{"compound": "zinc monoxide", "system": "Li–Ag complex (Li_{i}–Ag_{Zn}), in its lowest form at each charge", "method": "HSE06 hybrid DFT", "remark": "not checked against measurements", "lowest principal elastic dipole moment at charge +1 and EF = Ev (positive sign: defect expands the lattice) [eV]": 7.9, "middle principal elastic dipole moment at charge +1, Fermi level at VBM (sign convention: positive expands the crystal) [eV]": 11.5, "maximum principal elastic dipole, charge +1, EF − E_VBM = 0 (positive for expansion) [eV]": 13.4}